[HSE12] Au6GeBi2 [P-3m1, trigonal]: density of states within about 0.2 eV of the Fermi level = 0.229 states/eV per atom
[r²SCAN] SnGeSeTe [R3m, rhombohedral]: volume = 28 Å³ per atom
[BEEF-vdW] MgNi2Cu3 [R-3m]: density of states within about 0.4 eV of the Fermi level = 0.639 states/eV per atom
[DD-RSH-CAM] Rb3Na6Sb2AsO12 [I222, orthorhombic]: computed band gap = 7.0 eV
[r2SCAN+rVV10] W6PCl17 [Imm2, orthorhombic], neutral missing Cl atom (site 3 of 8), 24-atom cell: net spin moment of the cell = 1 μB, largest spin moment on one atom = 0.259 μB
[PBEsol+DMFT] CuAuF5 [C2/c], Cr substituting for Cu, 1 in 4: largest lasting moment of a d shell in the paramagnet = 2.943 μB, largest instantaneous moment of a d shell = 3.040 μB
[r2SCAN+SOC] SrMgPt2Zn [I-4m2], neutral Zn-on-Mg antisite, 25-atom cell: density of states within about 0.4 eV of the Fermi level = 0.344 states/eV per atom
[HSE06] δ-Al3Ni2 [P-3m1, trigonal], Zr replacing Al (6-fold site), 1 in 18: density of states within about 0.4 eV of the Fermi level = 0.245 states/eV per atom